Ca5Tl2Bi6 [Pbam]
functional: r2SCAN+rVV10
G-modulus: 20 GPa
Young's modulus E: 51 GPa

Y2NICl2 [C2/m]
functional: r2SCAN+rVV10
G-modulus: 15 GPa
Young's modulus E: 37 GPa